First-principles data

Q: What does r2SCAN+rVV10 give for a free-standing (0001) film of 7 cation layers cut from wurtzite (P63mc) AlN (2×2 cell, with 3 × (OH⁻ added on the positive face and H⁺ added on the negative face), doped with 1 In for Al per 33 Å² cell, dopants in the outermost cation layer at the polarization's negative face) (remark: not checked against measurements)?
A: The average effective coordination number of In is 4.0, the mean In–ligand bond length is 2.071 Å, the average Bader effective charge of In is 1.55 e and the mean Δ(bond vector) far from dopants is 0.00 Å.